DFT results

Formula & Functional & Remark & Result \\
\hline
YSF (0001)/SrMg2Bi2 (0001) heterojunction & r2SCAN+rVV10 with HSE06 band edges & - & valence band step from SrMg2Bi2 to YSF -3.30 eV; conduction band step from SrMg2Bi2 to YSF -0.33 eV \\
YbSi2 (11-20) with a Pt2Si (101) overlayer & r2SCAN+rVV10 & - & interfacial work of separation 2.56 J m-2; shortest film–substrate distance 2.32 angstrom \\
interface between NiSi and GaP (100) & r2SCAN & - & interfacial energy 1.32 J m-2 \\
C2/m Ni3Sn4(001) on I41/amd Sn(100) & r2SCAN+rVV10 & - & interfacial work of separation 1.39 J m-2; shortest film–substrate distance 2.61 angstrom; contact potential across the interface 0.36 eV \\
Pd(001) on ZrO2(110) (polar orthorhombic hafnia structure) & r2SCAN+rVV10 with HSE06 band edges & - & Schottky barrier to the conduction band 2.87 eV \\
tetragonal ZrO2 (100) with a CrSi2 (10-10) overlayer & r2SCAN+rVV10 & - & shortest film–substrate distance 1.98 angstrom \\
interface between Ta3Sn and c-BN (110) & r2SCAN with HSE06 band edges & this method failed its lab check & Schottky barrier to the conduction band 3.05 eV; Schottky barrier to the valence band 2.73 eV \\
Zr2N2S (0001)/tetragonal ZrO2 (101) heterojunction & r2SCAN+rVV10 with HSE06 band edges & - & valence band step from ZrO2 to Zr2N2S 2.12 eV; conduction band step from ZrO2 to Zr2N2S -2.14 eV \\
Ge (111) with a HoTl (111) overlayer & r2SCAN+rVV10 & this method failed a lab check: work of separation & interfacial work of separation 2.05 J m-2 \\
Sr2Ge (001) contacted by Ni3Sn4 (100) & r2SCAN+rVV10 with HSE06 band edges & this method failed a lab check: a barrier's change between two metals on one substrate & Schottky barrier to the conduction band 0.47 eV; Schottky barrier to the valence band 0.31 eV \\
P42/mnm NiF2(110) on R-3m CuRhO2(10-14) & r2SCAN+rVV10 with HSE06 band edges & - & valence band step from CuRhO2 to NiF2 -1.32 eV; conduction band step from CuRhO2 to NiF2 2.37 eV \\
AgAlSe2 (110)/AgInS2 (110) heterojunction, lattice match 3 & HSE06 & this method missed its lab check & valence band step from AgInS2 to AgAlSe2 0.16 eV; conduction band step from AgInS2 to AgAlSe2 1.01 eV \\